At the MACE-MPA-0+D3(BJ) (machine-learned potential) level, ZrPtS4 (P-3m1) shows an incompressibility of 43 GPa.
According to GGA-PBE, In5S5Cl (P21/m, monoclinic) (remark: doubtful: the k-points may have missed a band edge, or a crossing of bands) has a direction-averaged hole mass m_h (harmonic mean) of 0.895 m0.